1. Co₃NiZr₈ (P422): DFT-LDA calculated band gap 0.00 eV
2. NRe₂ (P6₃/mmc): r2SCAN+rVV10 density of states within about 0.2 eV of the Fermi level 0.339 states/eV per atom
3. Ge₅Si₃ (R3m): rSCAN (remark: doubtful: it includes the strain energy of another functional's geometry) formation energy 0.02 eV per atom
4. B₂GaP₂Sb (P3m1), under an applied pressure of 20 GPa: r²SCAN lowest optical phonon at the zone centre (negative if imaginary) 81.94 cm⁻¹